DFT results

Compound & Symmetry & System & Functional & Computed electronic band gap [eV] \\
\hline
Cu2SiSe3 & P21/c & (001) in-plane biaxial strain of -1.5% & r²SCAN & 1.13 \\
Ag2PdPtFe6 & P4mm & - & HSE & 0.00 \\